a-Ge0.14As0.17Te0.12Se0.57 by r²SCAN+rVV10 (remark: a learned potential made the glass) → optical dielectric constant 8.33, zero-frequency dielectric constant 12.7
amorphous Ga52Zn34Sn14 oxide by r²SCAN with HSE06's shift (remark: a learned potential made the glass) → refractive index at a wavelength of 633 nm 1.971
a-In0.12Ge0.31Si0.13Se0.44 by r²SCAN+rVV10 (remark: a learned potential made the glass; its conductivities tend to be high) → minimum thermal conductivity at 300 K (Cahill-Pohl model) 0.40 W/(m·K), κ_min (Cahill-Pohl, high-T limit) 0.41 W/(m·K), compressional wave velocity 3.12 km/s, transverse sound velocity 1.72 km/s
amorphous As38Se62 by r²SCAN+rVV10 (remark: a learned potential made the glass; this method failed its lab check; its conductivities tend to be low) → Allen-Feldman thermal conductivity at 300 K 0.154 W/(m·K), thermal diffusivity α at 300 K 0.114 mm²/s